Calculated properties

With DFT (r2SCAN), we obtain for monoclinic Ba2AgAu2 [#12] an atomic volume of 31.1 Å^3/atom.
With DFT (r2SCAN), we obtain for orthorhombic Cr5Si [#65] a theoretical density of 6.50 g/cm³, an E_compound − E_competing phases of 44 meV atom⁻¹, an E_coh of 3.75 eV atom⁻¹ and an electronic DOS g(EF) of 0.78 per eV per atom.
With DFT (r2SCAN), we obtain for the (001) surface of GaO [Imm2] (remark: may be polar) a γ_surf of 1.12 J/m2.
Calculations on hexagonal Ti2Mn3Ge [#194] with DFT (r2SCAN) yield a theoretical density of 6.51 g/cm³, an E_compound − E_competing phases of 59 meV atom⁻¹, an E_coh of 4.11 eV atom⁻¹ and an electronic DOS g(EF) of 0.58 per eV per atom.
With r2SCAN+rVV10, we obtain for the orthorhombic Au2GeSeS2(100) surface [#36] an E_vac − E_VBM of 5.85 eV.
Calculations on Ca3SbP [Pm-3m] with r2SCAN+rVV10 yield a net spin moment of 0.00 Bohr magnetons per atom.
Calculations on CaGeO3 wollastonite [P-1] with DFT (r2SCAN) yield a net spin moment of 0.00 Bohr magnetons per atom.
With DFT (r2SCAN), we obtain for orthorhombic aluminium antimonate [#65] a net spin moment of 0.00 Bohr magnetons per atom.